Simulation summary

| Crystal | Symmetry | Case | Theory | Remark | top zone-centre optical mode [1/cm] |
|---|---|---|---|---|---|
| Nb₄Ru₇Ta₃ | P4mm | - | PET-OMat-S (machine-learned potential) | without LO-TO splitting | 213 |
| MgTe₂Zn | P3m1 | - | LDA | without LO-TO splitting | 273 |
| Ca2ZnBi2 | Ibam | - | PET-OMat-S (machine-learned potential) | without LO-TO splitting | 182 |
| CdZnO2 | R3m | +0.5% biaxial strain in the (11-20) plane | PBE+D4 | without LO-TO splitting | 529 |
| Al₅As₆B | Pmm2 | - | SevenNet-0 (machine-learned potential) | without LO-TO splitting | 561 |
| PtS | P4₂/mmc | -3% biaxial strain parallel to (100) | MACE-MPA-0 (machine-learned potential) | without LO-TO splitting | 439 |
| GeO₄Sn | Cmmm | +1.6% [100] uniaxial strain, lateral dimensions fixed | PBE | without LO-TO splitting | 729 |
| GeIn₂LaSi | I4mm | - | SevenNet-0 (machine-learned potential) | without LO-TO splitting | 292 |